First-principles data

crystal	space group	functional	net magnetization [μB/atom]
monoclinic TiSi17N24	Pm, No. 6	r²SCAN	0.00